Simulation summary

Q: What does ωB97M-V/SMD//B3LYP-D4 give for the oxidation of the Si-Si bond in the silicon cluster model SiH₂(SiH₃)-SiH₃ by aqueous H₂O₂/HCl (3 extra waters included explicitly, relative to the preassociated etchant at 1 M, single-step oxidation path) (remark: this method missed its lab check)?
A: The transition-state Gibbs free energy relative to separated reactants, formation of 2 Si-O bonds with Si-Si and O-O cleavage and 2 H transfers at 25 °C is 133.3 kJ/mol.

Task: estimate the r²SCAN-D4/SMD//B3LYP-D4 result for Ge-Se bond breaking by HBr(aq) in GeSe modeled as a GeH₂(OH)-SeGeH₃ cluster (direct reaction with 1 M pre-associated etchant without forming an adduct, 3 extra explicit solvent waters) (remark: this method missed its lab check; the vibrations don't confirm a saddle).
Answer: transition-state free energy relative to infinitely separated reactants at 25 °C (Ge–Br bond forms as Ge–Se bond breaks) 66.8 kJ/mol

Q: What does ωB97M-V/C-PCM//B3LYP-D4 give for the oxidation of the Ge-Ge bond in the SiGe cluster model GeH(GeH₃)(SiH₃)-GeH₃ by aqueous H₂O₂ (extra explicit H2O: 3, etchant: 1 mol/L, mechanism: one-step oxidation) (remark: this method missed its lab check)?
A: The Gibbs energy of the transition state relative to the separated reactants (2 Ge-O bonds form, Ge-Ge breaks and O-O breaks, 25 °C) is 175.6 kJ/mol.

Q: What does r²SCAN-D4/SMD//B3LYP-D4 give for the aqueous cleavage of the Ga-O bond of Ga(OH)2(H2O)-OZn(OH)(H2O)2 (a cluster model of an oxide of In, Ga, Zn or Sn, such as IGZO or ITO) by water (3 further explicit waters, in pure water, hydrolysis) (remark: this method missed its lab check; includes the metal's uptake of water; the metal may hold too few waters; forms with a further bridge, which can be much lower, were left out)?
A: The transition-state Gibbs energy with respect to the separated reactants (Ga–O scission, 25 °C) is 19.3 kJ/mol.